DFT results

compound  space group  system  method  remark  result
β-silicon nitride  -  P-for-Si substitution, [defect] = 1×10²⁰ cm⁻³, q = +1, ignoring scattering from mobile carriers  r2SCAN + T-matrix and Boltzmann transport  this method missed its lab check on dopants that give free carriers; the defect's scattering is probably a little low; this method makes the pure crystal's conductivity far too high  in-plane (⊥ c) lattice thermal conductivity at 300 K 132 W/(m·K); lattice contribution to the thermal conductivity in the c direction at 300 K 301 W/(m·K)
hydroxylated α-Al2O3(0001), with 15.3 bridging OH per nm²  -  surface O atom (bonded to H and 2 Al, and to Sn of the adsorbate; donating 2 H bonds to O; 0.1 Å above the adsorbate-free surface's top heavy atom) beside reacted SnF4 (split into F3HOSn (with OH from the slab, on O) and F (on Al)), coverage 0.73 per nm²  HSE06 ΔSCF on r2SCAN+rVV10 geometries  its lab check passed, but had no case like this; other products may be lower  O 1s core-electron binding energy (CEBE) from the adsorbate-free substrate's vacuum level on a scale anchored to one measured line 536.95 eV; oxygen 1s core-electron binding energy shift (ΔCEBE) from the same level in the substrate 2.79 eV
Sc(C2H5)I2(ads) → ScI2(ads) + C2H5(ads) on mixed-terminated (Al/Sc) Al3Sc(111)  -  -  r2SCAN+rVV10//rev-vdW-DF2  the same calculation in rev-vdW-DF2 missed its lab check  E_a from the adsorbed reactant 0.60 eV
tetragonal (P42/nmc) Hf0.5Zr0.5O2 with Mg on 6.25% of the cation sites and compensating vacancies on 3.12% of the O sites  -  stress-free, one quasi-random Hf15Zr15Mg2O62 cell  DFT (r2SCAN)  the same calculation in r2SCAN+rVV10 missed its lab check  energy relative to the polar o-phase (Pca2_1) 7.4 meV per formula unit
an extra Rh atom in amorphous Mo2C  -  relaxed from the largest voids, mean over sites  DFT (r2SCAN)  a learned potential made the glass  Bader charge of Rh at the transition state of the easiest hop -0.58 e; QTAIM atomic volume of Rh at the saddle point of the hop with the smallest migration barrier 16.6 Å³; Rh magmom at the transition state of the easiest hop 0.0 μB; nearest-neighbour distance of Rh at the saddle point of the lowest-barrier hop 2.25 Å
amorphous In-Ga-Zn oxide (In:Ga:Zn = 1:3:2)  -  Ga atom (bonded to 5 O; 3.94 Å from the defect) at an O vacancy holding one H (charge -1; as H on metal; the missing O was bonded to 2 In, 1 Ga and 1 Zn; nearest metals Ga at 1.8 Å, In at 1.9 Å, Zn at 2.6 Å, In at 3.0 Å and Ga at 3.6 Å)  DFT (r2SCAN)  not checked against measurements; a learned potential made the glass; it may ionize in a larger cell; metals trap two of the electrons, and in HSE06 such forms are almost never as stable as charge +1; without the cell's charged background, about 0.2 eV higher per unit of positive charge; with the core hole its sign may differ  Ga 1s XPS binding energy shift (initial-state approximation) referenced to the mean of all Ga sites in the defect-free film -0.71 eV; initial-state chemical shift of the Ga 1s XPS binding energy from the same atom's defect-free value -0.19 eV
CH3F on Rh(111)  -  -  rev-vdW-DF2  this method missed its lab check  ΔE_ads (negative for stable adsorption) -0.24 eV; formation energy (gas-phase references: CH4, HF, H2) 0.87 eV
IGZO  P2/m  Li-N pair (Li_Zn–N_O), Ga and Zn ordered in rows, charge -1, spin 1/2, on the O site with 2 Ga and 2 Zn at a mean 2.03 Å, about Cs symmetry, nucleus: In with 6 O at 2.15 to 2.22 Å, 3.14 Å from the atom with the most spin  hybrid DFT (HSE06)  the isotropic part lacks core polarization  Fermi contact hyperfine parameter a of ¹¹⁵In -35.0 MHz; anisotropic ¹¹⁵In hyperfine interaction constant b (A∥ = a + 2b) -0.29 MHz
wurtzite zinc oxide  P63mc  P-for-Zn substitution, +3 charge state, 1 × 10²⁰ defects per cm³, excluding scattering by free carriers, isotropic average  PBEsol (partly with r2SCAN force constants) + T-matrix and Boltzmann transport  the same calculation in r2SCAN missed its lab check on dopants that give free carriers; the defect's scattering is probably a little low  phonon thermal conductivity k_ph at 300 K for a Casimir length of 20 nm 6.64 W/(m·K); phonon thermal conductivity k_ph at 300 K for a Casimir length of 100 nm 10.3 W/(m·K); phonon thermal conductivity k_ph at 300 K for a Casimir length of 1000 nm 15.6 W/(m·K)
TiAl  P4/mmm  free-standing 0.69 nm thick (111) film, indices of the four-atom cell, 3 atomic layers, 300 K, current along [11-2]  PBEsol on rescaled r2SCAN geometries  not checked against measurements; functionals differ widely on its moments; another spin state competes  ballistic conductance divided by width (G_b/W) 5.76 G₀/nm; ballistic electrical conductance divided by cross-section area 0.648 ×10¹⁵ S/m²; (G_bal/A)/(G_bal/A)_bulk 0.771; CRTA conductivity divided by the bulk value at identical τ 0.467; percentage of ballistic conductance carried by majority-spin electrons 50 %
aluminum  Fm-3m  B-steps, running along a close-packed direction with triangular microfacets, on the (111) surface, one atomic layer in height, derived from (775) without reconstruction, steps separated by terraces of width 15.6 Å  RPBE on rescaled PBEsol geometries  the same calculation in r2SCAN+rVV10 missed its lab check  step energy per repeat unit along the edge 218 meV; formation energy per unit length of step edge 75.9 meV/Å
reaction chd* → cyclo[CH2CHCHCHCHCH]* + H* on Si-terminated tetragonal MoSi2(112)  -  chd: 1,3-cyclohexadiene  r2SCAN+rVV10//rev-vdW-DF2  not checked against measurements  ΔE_r (each adsorbed species calculated separately) 0.08 eV